DFT results

Calculations on an ordered monolayer of the sulfonic acid C8H18O3S (R-SO3H → RSO3* + ½ H2, R = octyl) on clean (110) facet of RuAl (grafting density 3.99 molecules/nm², 1 per simulation cell) with rev-vdW-DF2 (remark: r2SCAN+rVV10's magnetism here may be an artefact) yield a number of gauche bonds in the tails of 0 per cell, a mean number of bonds to the surface of 2 per molecule and a mean bond length from the molecule's O to the surface's Ru of 2.14 Å. Calculations on an ordered monolayer of the carboxylic acid C12H25NO2 (R-COOH → RCOO* + H*, R = 11-aminoundecyl, H* on a surface anion) on clean (101) facet of anatase-phase TiO₂ (grafting density 5.17 molecules/nm², 2 per simulation cell) with rev-vdW-DF2 yield a number of gauche bonds in the tails of 0 per cell, a mean number of bonds to the surface of 1 per molecule and a mean bond length from the molecule's O to the surface's Ti of 1.92 Å. Calculations on an ordered monolayer of the thiol C12H26S (R-SH → RS* + ½ H2, R = dodecyl) on bare Co(0001) (4.76 molecules per nm², 1 per cell) with rev-vdW-DF2 yield a number of gauche bonds in the tails of 0 per cell, a mean number of bonds to the surface of 3 per molecule and a mean bond length from the molecule's S to the surface's Co of 2.25 Å.